First-principles data

crystal; symmetry; theory; computed band gap [eV]
C4H6N4O3S2; P-1; DD-r2SCANH; 6.13